Calculated properties

FePd2ZnAs (P4/nmm), (001) surface plane; r2SCAN meta-GGA; surface energy: 0.98 J/m2
BaYO(BO3) (Pnma); HSE06 hybrid DFT; formation energy: -3.16 eV/atom
Nb3TcO10 (I4/mmm); r2SCAN meta-GGA; net magnetic moment: 0.00 μB/atom
MgBeO2 (Pmn21); r2SCAN meta-GGA; formation energy: -2.92 eV/atom